Mo3Se2S4 (P1), sheet, 2 layers | PBE+D3(BJ) | ⟨dNN⟩ 2.428 Å | vertical height h between the lowest and highest atoms 9.651 Å | avg. interlayer spacing 6.188 Å
strontium bromide (Pnma, no. 62), (100)-oriented surface, 11.5 Å film | DFT-PBE | ⟨dNN⟩ 3.097 Å | film thickness measured between the outermost atomic centers 8.860 Å | minimum atomic pair distance r_min 3.042 Å
ZrHfCN (R3m, no. 160), (11-20)-oriented surface, 6.5 Å film | DFT-PBEsol | ⟨dNN⟩ 2.132 Å | film thickness measured between the outermost atomic centers 4.800 Å | minimum atomic pair distance r_min 2.097 Å
yttrium niobate (P21, no. 4), (100)-oriented surface, 10.2 Å film | DFT-PBEsol | ⟨dNN⟩ 1.987 Å | film thickness measured between the outermost atomic centers 9.596 Å | minimum atomic pair distance r_min 1.818 Å
TaVC (P3m1), (11-20) surface, 7.5 Å film | DFT-PBEsol | ⟨dNN⟩ 2.017 Å | film thickness measured between the outermost atomic centers 5.898 Å | minimum atomic pair distance r_min 1.939 Å
ZnTe, (110) film, about 9 Å thick, with Se for the outermost Te | DFT-PBE | ⟨dNN⟩ 2.512 Å | vertical height h between the lowest and highest atoms 6.445 Å | minimum distance d_min from a substitution site to any atom in the rest of the slab 2.459 Å
orthorhombic dicobalt silicide, (001)-oriented surface, 7.0 Å film | DFT-PBEsol | ⟨dNN⟩ 2.290 Å | film thickness measured between the outermost atomic centers 5.763 Å | minimum atomic pair distance r_min 2.225 Å
MoReSe4 (Cm), sheet, 1 layer | rev-vdW-DF2 | ⟨dNN⟩ 2.523 Å | vertical height h between the lowest and highest atoms 3.619 Å | unit cell dimension a 3.220 Å | b-axis lattice constant 5.743 Å
CdNa (Pmmn, no. 59), (010)-oriented surface, 5.2 Å film | DFT-PBEsol | ⟨dNN⟩ 3.082 Å | film thickness measured between the outermost atomic centers 3.209 Å | minimum atomic pair distance r_min 3.026 Å
Te (P3121), (0001) surface, 6.0 Å film | DFT (r2SCAN) | ⟨dNN⟩ 3.104 Å | film thickness measured between the outermost atomic centers 3.260 Å | minimum atomic pair distance r_min 3.104 Å
CdCl2-type CoCl2 (R-3m), sheet, 3 layers | rev-vdW-DF2 | ⟨dNN⟩ 2.415 Å | vertical height h between the lowest and highest atoms 14.22 Å | avg. interlayer spacing 5.764 Å
NiCoHfSi2 (P4/nmm, no. 129), (100)-oriented surface, 5.5 Å film | DFT (r2SCAN) | ⟨dNN⟩ 2.305 Å | film thickness measured between the outermost atomic centers 4.104 Å | minimum atomic pair distance r_min 2.149 Å
AlGa2AsSb2 (P3m1, no. 156), (11-20)-oriented surface, 8.5 Å film | DFT (r2SCAN) | ⟨dNN⟩ 2.545 Å | film thickness measured between the outermost atomic centers 7.210 Å | minimum atomic pair distance r_min 2.422 Å
perovskite calcium ruthenium trioxide, (100)-oriented surface, 8.3 Å film | DFT-PBEsol | ⟨dNN⟩ 1.999 Å | film thickness measured between the outermost atomic centers 7.482 Å | minimum atomic pair distance r_min 1.838 Å
B1 titanium carbide, (110)-oriented surface, 6.1 Å film | DFT-PBEsol | ⟨dNN⟩ 2.023 Å | film thickness measured between the outermost atomic centers 4.436 Å | minimum atomic pair distance r_min 2.002 Å
PbAl2GeI2 (P3m1, no. 156), sheet, 2 layers | PBE+D3(BJ) | ⟨dNN⟩ 2.831 Å | vertical height h between the lowest and highest atoms 20.63 Å | avg. interlayer spacing 12.02 Å